Calculated properties

At the r²SCAN level, NiPt<sub>3</sub>Si<sub>4</sub> (space group P2<sub>1</sub>/m, monoclinic) shows an rms vibrational amplitude of Si in the a direction at 298 K of 0.074 Å, a root mean square displacement (RMSD) of Si along the crystallographic b axis at 298 K of 0.073 Å and a u<sub>rms</sub> of Si along c at 298 K of 0.072 Å.

At the r²SCAN+U level, Sr<sub>2</sub>Ti<sub>6</sub>O<sub>13</sub> (space group C2/m, monoclinic) shows an rms vibrational amplitude of Sr in the a direction at 298 K of 0.108 Å, a root mean square displacement (RMSD) of Sr along the crystallographic b axis at 298 K of 0.094 Å, a u<sub>rms</sub> of Sr along c at 298 K of 0.142 Å, an rms vibrational amplitude of Ti in the a direction at 298 K of 0.072 Å, a root mean square displacement (RMSD) of Ti along the crystallographic b axis at 298 K of 0.062 Å and a u<sub>rms</sub> of Ti along c at 298 K of 0.065 Å.

According to r²SCAN+U, Ba2Ce(CO3)3F (space group P21/m) has an rms vibrational amplitude of F in the a direction at 298 K of 0.114 Å, a root mean square displacement (RMSD) of F along the crystallographic b axis at 298 K of 0.130 Å and a u<sub>rms</sub> of F along c at 298 K of 0.102 Å.

According to r²SCAN, IrSiSe (space group P2<sub>1</sub>/c, monoclinic) has an rms vibrational amplitude of Ir in the a direction at 298 K of 0.054 Å, a root mean square displacement (RMSD) of Ir along the crystallographic b axis at 298 K of 0.051 Å, a u<sub>rms</sub> of Ir along c at 298 K of 0.053 Å, an rms vibrational amplitude of Si in the a direction at 298 K of 0.064 Å, a root mean square displacement (RMSD) of Si along the crystallographic b axis at 298 K of 0.062 Å and a u<sub>rms</sub> of Si along c at 298 K of 0.062 Å.

According to r²SCAN, Sr2ZnGe2O7 (space group P-421m) has a u<sub>rms</sub> of Sr along c at 298 K of 0.092 Å, a u<sub>rms</sub>,⊥c(Sr, 298 K) of 0.102 Å, a u<sub>rms</sub> of Zn along c at 298 K of 0.098 Å, a u<sub>rms</sub>,⊥c(Zn, 298 K) of 0.083 Å, a u<sub>rms</sub> of Ge along c at 298 K of 0.072 Å and a u<sub>rms</sub>,⊥c(Ge, 298 K) of 0.079 Å.

According to r²SCAN, hexagonal close-packed Lu has a u<sub>rms</sub> of Lu along c at 298 K of 0.091 Å and a u<sub>rms</sub>,⊥c(Lu, 298 K) of 0.088 Å.

According to r²SCAN, La<sub>3</sub>Cu<sub>4</sub>P<sub>4</sub>O<sub>2</sub> (space group I4/mmm, tetragonal) has a u<sub>rms</sub> of La along c at 298 K of 0.081 Å, a u<sub>rms</sub>,⊥c(La, 298 K) of 0.070 Å, a u<sub>rms</sub> of Cu along c at 298 K of 0.104 Å, a u<sub>rms</sub>,⊥c(Cu, 298 K) of 0.120 Å, a u<sub>rms</sub> of P along c at 298 K of 0.085 Å and a u<sub>rms</sub>,⊥c(P, 298 K) of 0.085 Å.

According to r²SCAN, Ti6CN2 (space group P42/mnm) has a u<sub>rms</sub> of Ti along c at 298 K of 0.056 Å, a u<sub>rms</sub>,⊥c(Ti, 298 K) of 0.060 Å, a u<sub>rms</sub> of C along c at 298 K of 0.059 Å, a u<sub>rms</sub>,⊥c(C, 298 K) of 0.065 Å, a u<sub>rms</sub> of N along c at 298 K of 0.058 Å and a u<sub>rms</sub>,⊥c(N, 298 K) of 0.062 Å.

According to r²SCAN+rVV10, CuIn<sub>4</sub>AlSe<sub>8</sub> (space group P-42m, tetragonal) has a u<sub>rms</sub> of Cu along c at 298 K of 0.149 Å, a u<sub>rms</sub>,⊥c(Cu, 298 K) of 0.164 Å, a u<sub>rms</sub> of In along c at 298 K of 0.121 Å, a u<sub>rms</sub>,⊥c(In, 298 K) of 0.113 Å, a u<sub>rms</sub> of Al along c at 298 K of 0.102 Å and a u<sub>rms</sub>,⊥c(Al, 298 K) of 0.116 Å.

At the r²SCAN level, Lu<sub>4</sub>Zr<sub>3</sub>O<sub>12</sub> (space group P1, triclinic) shows an rms vibrational amplitude of Lu in the a direction at 298 K of 0.065 Å, a root mean square displacement (RMSD) of Lu along the crystallographic b axis at 298 K of 0.065 Å, a u<sub>rms</sub> of Lu along c at 298 K of 0.066 Å, an rms vibrational amplitude of Zr in the a direction at 298 K of 0.059 Å, a root mean square displacement (RMSD) of Zr along the crystallographic b axis at 298 K of 0.064 Å and a u<sub>rms</sub> of Zr along c at 298 K of 0.063 Å.

According to r²SCAN, La<sub>3</sub>NiGaS<sub>7</sub> (space group P6<sub>3</sub>, hexagonal) has a u<sub>rms</sub> of La along c at 298 K of 0.103 Å, a u<sub>rms</sub>,⊥c(La, 298 K) of 0.090 Å, a u<sub>rms</sub> of Ni along c at 298 K of 0.102 Å, a u<sub>rms</sub>,⊥c(Ni, 298 K) of 0.096 Å, a u<sub>rms</sub> of Ga along c at 298 K of 0.082 Å and a u<sub>rms</sub>,⊥c(Ga, 298 K) of 0.099 Å.

According to r²SCAN, La<sub>4</sub>Ce<sub>3</sub>YN<sub>8</sub> (space group R-3m, rhombohedral) has a u<sub>rms</sub> of N along c at 298 K of 0.093 Å and a u<sub>rms</sub>,⊥c(N, 298 K) of 0.094 Å.

According to r²SCAN+rVV10, LaY<sub>2</sub>ScSe<sub>6</sub> (space group R3, rhombohedral) has a u<sub>rms</sub> of Se along c at 298 K of 0.120 Å and a u<sub>rms</sub>,⊥c(Se, 298 K) of 0.113 Å.

According to r²SCAN, Y2GeO4(CO3) (space group P-1) has an rms vibrational amplitude of Y in the a direction at 298 K of 0.073 Å, a root mean square displacement (RMSD) of Y along the crystallographic b axis at 298 K of 0.077 Å, a u<sub>rms</sub> of Y along c at 298 K of 0.068 Å, an rms vibrational amplitude of Ge in the a direction at 298 K of 0.060 Å, a root mean square displacement (RMSD) of Ge along the crystallographic b axis at 298 K of 0.063 Å and a u<sub>rms</sub> of Ge along c at 298 K of 0.065 Å.

At the r²SCAN level, LiCrSnS<sub>4</sub> (space group Imma, orthorhombic) shows an rms vibrational amplitude of Sn in the a direction at 298 K of 0.096 Å, a root mean square displacement (RMSD) of Sn along the crystallographic b axis at 298 K of 0.082 Å, a u<sub>rms</sub> of Sn along c at 298 K of 0.085 Å, an rms vibrational amplitude of S in the a direction at 298 K of 0.087 Å, a root mean square displacement (RMSD) of S along the crystallographic b axis at 298 K of 0.089 Å and a u<sub>rms</sub> of S along c at 298 K of 0.087 Å.

According to r²SCAN, Sr2CeO4 (space group Pbam) has an rms vibrational amplitude of O in the a direction at 298 K of 0.087 Å, a root mean square displacement (RMSD) of O along the crystallographic b axis at 298 K of 0.094 Å and a u<sub>rms</sub> of O along c at 298 K of 0.086 Å.

At the r²SCAN level, ScAgGe (space group P-62m, hexagonal) shows a u<sub>rms</sub> of Sc along c at 298 K of 0.081 Å, a u<sub>rms</sub>,⊥c(Sc, 298 K) of 0.082 Å, a u<sub>rms</sub> of Ag along c at 298 K of 0.102 Å, a u<sub>rms</sub>,⊥c(Ag, 298 K) of 0.085 Å, a u<sub>rms</sub> of Ge along c at 298 K of 0.077 Å and a u<sub>rms</sub>,⊥c(Ge, 298 K) of 0.080 Å.

At the r²SCAN level, Mg<sub>2</sub>TaN<sub>3</sub> (space group C2/c, monoclinic) shows an rms vibrational amplitude of N in the a direction at 298 K of 0.064 Å, a root mean square displacement (RMSD) of N along the crystallographic b axis at 298 K of 0.071 Å and a u<sub>rms</sub> of N along c at 298 K of 0.065 Å.

According to r²SCAN+rVV10, CH<sub>5</sub>ClNO<sub>3</sub>PZn (space group P2<sub>1</sub>/c, monoclinic) has an rms vibrational amplitude of P in the a direction at 298 K of 0.104 Å, a root mean square displacement (RMSD) of P along the crystallographic b axis at 298 K of 0.105 Å, a u<sub>rms</sub> of P along c at 298 K of 0.116 Å, an rms vibrational amplitude of O in the a direction at 298 K of 0.141 Å, a root mean square displacement (RMSD) of O along the crystallographic b axis at 298 K of 0.129 Å and a u<sub>rms</sub> of O along c at 298 K of 0.152 Å.

At the r²SCAN level, monoclinic BaSi<sub>2</sub>O<sub>5</sub> shows an rms vibrational amplitude of Ba in the a direction at 298 K of 0.100 Å, a root mean square displacement (RMSD) of Ba along the crystallographic b axis at 298 K of 0.107 Å, a u<sub>rms</sub> of Ba along c at 298 K of 0.091 Å, an rms vibrational amplitude of Si in the a direction at 298 K of 0.081 Å, a root mean square displacement (RMSD) of Si along the crystallographic b axis at 298 K of 0.084 Å and a u<sub>rms</sub> of Si along c at 298 K of 0.082 Å.

According to r²SCAN, MgB<sub>12</sub>C<sub>2</sub> (space group Imma, orthorhombic) has an rms vibrational amplitude of Mg in the a direction at 298 K of 0.103 Å, a root mean square displacement (RMSD) of Mg along the crystallographic b axis at 298 K of 0.083 Å, a u<sub>rms</sub> of Mg along c at 298 K of 0.073 Å, an rms vibrational amplitude of B in the a direction at 298 K of 0.054 Å, a root mean square displacement (RMSD) of B along the crystallographic b axis at 298 K of 0.054 Å and a u<sub>rms</sub> of B along c at 298 K of 0.054 Å.

According to r²SCAN, CdZnS<sub>2</sub> (space group Pna2<sub>1</sub>, orthorhombic) has an rms vibrational amplitude of S in the a direction at 298 K of 0.103 Å, a root mean square displacement (RMSD) of S along the crystallographic b axis at 298 K of 0.102 Å and a u<sub>rms</sub> of S along c at 298 K of 0.103 Å.

According to r²SCAN, CuInHfS<sub>4</sub> (space group Imma, orthorhombic) has an rms vibrational amplitude of Cu in the a direction at 298 K of 0.112 Å, a root mean square displacement (RMSD) of Cu along the crystallographic b axis at 298 K of 0.118 Å, a u<sub>rms</sub> of Cu along c at 298 K of 0.113 Å, an rms vibrational amplitude of In in the a direction at 298 K of 0.102 Å, a root mean square displacement (RMSD) of In along the crystallographic b axis at 298 K of 0.090 Å and a u<sub>rms</sub> of In along c at 298 K of 0.120 Å.

According to r²SCAN, SrNiIn<sub>4</sub> (space group Cmcm, orthorhombic) has an rms vibrational amplitude of Sr in the a direction at 298 K of 0.098 Å, a root mean square displacement (RMSD) of Sr along the crystallographic b axis at 298 K of 0.096 Å, a u<sub>rms</sub> of Sr along c at 298 K of 0.106 Å, an rms vibrational amplitude of Ni in the a direction at 298 K of 0.096 Å, a root mean square displacement (RMSD) of Ni along the crystallographic b axis at 298 K of 0.097 Å and a u<sub>rms</sub> of Ni along c at 298 K of 0.095 Å.